Calculated properties

r²SCAN run on Ga2O3 (amorphous), O atom (neighbours Ga at 1.78 Å (which has 4 O), Ga at 1.82 Å (4 O); 2.41 Å from the defect) at interstitial H (charge -1; as H on metal; nearest metals Ga at 1.6 Å, Ga at 1.8 Å, Ga at 2.8 Å, Ga at 2.9 Å and Ga at 3.0 Å) (remark: such values missed their lab check; a learned potential made the glass; usually not the lowest form at this charge) finished: quadrupole coupling C_Q of ¹⁷O = -5.93 MHz, field-gradient asymmetry η = 0.61
r2SCAN+rVV10 run on α-cristobalite SiO2(101) with 4.9 single silanols per nm², V atom (in Cl2H2NV; bonded to N and 2 Cl, and to O of the surface) of the adsorbed product of the step O-VCl3* + NH3 → O-VCl2(NH2)* + HCl (earlier: VCl4 binds at O-H and loses Cl as HCl), coverage 0.61 per nm² (remark: the product may have lower forms) finished: bond length V-N = 1.79 Å, shortest bond length V-Cl = 2.16 Å, longest bond length V-Cl = 2.22 Å, bond length V-O (to the surface) = 1.76 Å, height above the adsorbate-free surface's top heavy atom = 1.3 Å
ωB97M-V//ωB97X-D3(BJ) run on gas-phase conversion of SiH2Br2 to SiH3Br via protonolysis by H2 with release of HBr finished: Eckart tunneling factor at the highest transition state (100 °C) = 1.4, Eckart tunneling factor at the highest transition state (200 °C) = 1.2, Eckart tunneling factor at the highest transition state (300 °C) = 1.1, Eckart tunneling factor at the highest transition state (400 °C) = 1.1
r2SCAN-D4//ωB97X-D3(BJ) run on gas-phase conversion of HfH(CH3O)3 to HfH2(CH3O)2 via protonolysis by H2 with release of CH3OH (remark: the same calculation in ωB97M-V missed its lab check on transition metals' reaction enthalpies) finished: reaction enthalpy at 298 K = 184.6 kJ/mol
PBEsol on r2SCAN geometries run on zirconium interstitial in amorphous W2C, relaxed from the largest voids, mean over sites (remark: the same calculation in r2SCAN missed its lab check; a learned potential made the glass; a lower path may be missing; an estimate, as the glass settled further at some sites; other atoms move most in some hops; single hops understate the barrier to diffusion) finished: solution energy at the easiest hop's saddle (against bulk Zr) = 2.73 eV
HSE run on zincblende cadmium sulphide, rhodium atom occupying a cadmium lattice site (RhCd), with the pure elements as reservoirs (remark: a hybrid suits this metal reservoir poorly; not checked against measurements) finished: formation energy with Fermi level in mid gap = 1.75 eV, most stable charge with Fermi level in mid gap = 0.00 e, formation energy with Fermi level at valence band top (charge +2) = 1.19 eV, formation energy with Fermi level at valence band top (charge +1) = 1.29 eV, formation energy with Fermi level at valence band top (charge 0) = 1.75 eV
r²SCAN run on indium(III) oxide (In2O3) [Ia-3], bixbyite-type structure, in tension along [110], other stresses relaxed finished: transverse strain (perpendicular to the load and to [001], at 1% tensile strain) = -0.3 %, transverse strain (perpendicular to the load and to [001], at 2.5% tensile strain) = -0.8 %, transverse strain (perpendicular to the load and to [001], at 5% tensile strain) = -1.5 %, transverse strain (perpendicular to the load and to [001], at 7.5% tensile strain) = -2.1 %, transverse strain (perpendicular to the load and to [001], at 10% tensile strain) = -2.8 %, transverse strain (perpendicular to the load and to [001], at 12.5% tensile strain) = -3.4 %
optB86b-vdW on r2SCAN geometries run on titanium nitride (TiN) [Fm-3m], vacancy-mediated calcium diffusion, on Ti's site, paired with a vacancy of Ti (remark: not checked against measurements; activation energies built on it missed their lab check) finished: migration barrier (in all three dimensions) = 3.74 eV, top of the highest hop in which the guest moves (above the lowest guest-vacancy pair) = 3.18 eV
collision-limit rate theory on ωB97M-V//ωB97X-D3(BJ) run on gas-phase conversion of NiCl2 to Ni(CH3CH2O)Cl via protonolysis by CH3CH2OH with release of HCl (remark: this method missed its lab check on rates; no saddle was found, and the real rate may be far lower) finished: log10 of an upper bound on the reaction probability per collision (100 °C, high-pressure limit) = -7.4, log10 of an upper bound on the reaction probability per collision (200 °C, high-pressure limit) = -5.8, log10 of an upper bound on the reaction probability per collision (300 °C, high-pressure limit) = -4.8, log10 of an upper bound on the reaction probability per collision (400 °C, high-pressure limit) = -4.1
GGA-PBEsol run on 4-atom Zn nucleus on a Ti(0001) substrate, lowest heaped or upright form (remark: the program warned about an electronic state; the slab's magnetism may be an artefact) finished: shortest Zn-Zn distance within the cluster = 2.52 Å, shortest distance to a surface Ti atom = 2.64 Å, net Hirshfeld spin moment on the cluster = 0.0 μB, adhesion energy against the free cluster frozen in this shape (positive if bound) = 5.39 eV
r2SCAN+rVV10 run on isolated Nb adatom at a close-packed step edge of Ni(100) (remark: this method missed its lab check on metal adatoms; the adatom is metastable, as it's lower once it enters or rearranges the surface) finished: adsorption energy at the step's foot, from the free atom (negative if bound) = -6.434 eV
DD-PBE0 on HSE06 geometries run on alpha-quartz GeO2 [P3121], F on O's site next to F on O's site, charge -1, spin 1/2, about C1 symmetry, nucleus: O with 2 Ge at 1.72 to 1.82 Å, 1.82 Å from the atom with the most spin, the lower in isotropic coupling's size of 2 such (remark: this charge is never the stable one) finished: isotropic ¹⁷O hyperfine coupling a = -85.8 MHz, axial ¹⁷O hyperfine coupling b (A∥ = a + 2b) = -8.73 MHz, quadrupole coupling eQVzz/h of ¹⁷O = -7.22 MHz, net spin on the atom (in its Voronoi cell) = 0.058 electrons
harmonic transition-state theory on rev-vdW-DF2 run on reaction Ru(EtCp)(dmpd)* → Ru(dmpd)* + (EtCp)* on Ru(10-15) precovered with 5.9 NH per nm², 1.69 nm² cell, dmpd: 2,4-dimethylpentadienyl (remark: this method missed its lab check on clean surfaces' barriers; the layer rearranges into a higher form than its reference, and a lower one may exist; the barrier may be far too high, as the path may not begin at the reactant's lowest pose; the saddle has no imaginary mode on a rigid slab; the search may have missed a lower arrangement of the layer; may be too fast, as any rise to the separated fragments isn't counted) finished: log10 of the forward rate constant in s⁻¹ (200 °C) = 8.7, log10 of the forward rate constant in s⁻¹ (300 °C) = 9.5, log10 of the forward rate constant in s⁻¹ (400 °C) = 10.0
r2SCAN+rVV10 run on Ge-Ce co-doped m-Hf0.5Zr0.5O2 (P21/c), 3.12 cat% Ge and 3.12 cat% Ce, stress-free, one quasi-random Hf15Zr15GeCeO64 cell finished: effective coordination number of Ge = 5.6, mean bond length of Ge = 1.931 Å, effective coordination number of Hf = 6.7, mean bond length of Hf = 2.127 Å, effective coordination number of Zr = 6.6, mean bond length of Zr = 2.135 Å
r2SCAN+rVV10//rev-vdW-DF2 run on reaction Cu(hfac)(vtms)* → Cu(hfac)* + vtms* on Al/Cu-terminated θ-CuAl2(101), hfac: hexafluoroacetylacetonate, vtms: vinyltrimethylsilane, SiC5H12 (remark: the same calculation in rev-vdW-DF2 missed its lab check) finished: activation barrier from the adsorbed reactant = 0.25 eV, energy of the transition state relative to the gas-phase reactant = -2.22 eV
PBE0-D3(BJ) on r2SCAN+rVV10 geometries run on amorphous phase of InGaZnO4, reaction Zn-O + H2 → Zn-H + H-O of one molecule with one Zn-O bond, lowest found in a search over such bonds (remark: barely checked against measurements; a learned potential made the glass; probably about 0.2 eV too low, to judge by coupled cluster on molecules; the search is unsure in glasses with a metal; reducing the cations instead may be far more favourable) finished: transition-state energy (relative to the free gas and the empty glass) = 0.90 eV
transition-state theory on r2SCAN+rVV10 run on Pd/Ag(100) (single adatom) (remark: this method missed its lab check on barriers; the prefactor is assumed, and may be tenfold off) finished: rate per path of exchange with a surface atom (25 °C) = 160 s⁻¹, rate per path of exchange with a surface atom (100 °C) = 18000 s⁻¹, rate per path of exchange with a surface atom (250 °C) = 4.2e+06 s⁻¹, rate per path of exchange with a surface atom (400 °C) = 8.5e+07 s⁻¹
r2SCAN on r2SCAN+rVV10 geometries run on adsorbate-free Mo(110), N atom (bonded to 2 C and Hf, and to Mo of the surface) of intact adsorbed HfCp(NMe2)3, coverage 0.89 per nm² (remark: partly dissociated, with a bond stretched by over 18%) finished: Bader charge of N (ground state) = -1.27 e, Bader charge of N (with the core hole, counting its charge) = -1.21 e, adsorbate's gain of Bader electrons with the core hole (which overstates the charge transfer) = 0.64
HSE06//r2SCAN+rVV10 run on reconstructed fluorinated rutile TiO2(110) with terminal and bridging F, after replacing 2.6 O per nm² by 2 F each, 1.15 nm² cell (remark: a rebuilt layer, which a real surface needn't reach; sensitive to the slab's thickness) finished: shift of the vacuum level from the unmodified surface (against the potential deep in the slab) = 0.12 eV
HSE06 ΔSCF on r2SCAN geometries run on germanium (Ge), complex formed by phosphorus at a substitutional site and sulfur at a substitutional site (PGe–SGe), at the measured lattice, charge +1, atom: P with 3 Ge at 2.34 to 2.35 Å, part of the defect (remark: such values missed their lab check, which had only other elements; one k-point can split like atoms by about 0.3 eV) finished: core-level P 2p binding-energy shift (relative to P on Ge's site at charge +1) = -1.18 eV
r2SCAN ΔSCF run on TiN(001)/m-HfO2(010)/TiN(001) (+3.7 O/nm²), N atom (bonded to 5 Ti at 2.05 to 2.10 Å; 2.2 Å from the defect's centre; 4.2 Å into the electrode from the electrode's outer plane) at a Ti vacancy (4.2 Å into the electrode from the electrode's outer plane) in a stack (remark: atoms' shifts narrowly missed their lab check; one small model of the interface) finished: core-level N 1s binding energy (from the Fermi level, calibrated to one measured line) = 396.56 eV, core-level N 1s binding-energy shift (relative to the mean line inside the electrode without the defect) = -0.60 eV
r2SCAN+rVV10 run on GaAs(110), with one OH on each top Ga and one H on each top As, Ti atom (in Cl3Ti; bonded to 3 Cl, and to O of the surface) of the adsorbed product of the step O-H* + TiCl4 → O-TiCl3* + HCl, coverage 0.74 per nm² (remark: the surface is metastable, as it has a lower form; the product may have lower forms) finished: bond length Ti-Cl = 2.22 Å, bond length Ti-O (to the surface) = 1.70 Å, height above the adsorbate-free surface's top heavy atom = 1.6 Å
LAK on r2SCAN geometries run on amorphous mixed oxide of indium, gallium and zinc in the atomic proportions 2:3:1, In atom (bonded to 6 O; 3.92 Å from the defect) at interstitial H (charge +1; as a hydroxyl; nearest metals Ga at 2.4 Å, Ga at 2.6 Å, In at 2.7 Å, Ga at 2.8 Å and Ga at 3.0 Å) (remark: such values missed their lab check, which had only other elements; a learned potential made the glass) finished: quadrupole coupling C_Q of ¹¹⁵In = -188 MHz
DLPNO-CCSD(T)/CBS//B3LYP-D4 plus ωB97M-V/SMD solvation run on solution-phase reaction H2O + AlCl2(SbH2)(H2O) → AlCl2(OH)(H2O) + SbH3 (solvent: water), undissociated molecules at 1 mol/L in pure water, no explicit solvent (remark: checked against only a few measurements) finished: Gibbs energy of reaction at 25 °C = -81.3 kJ/mol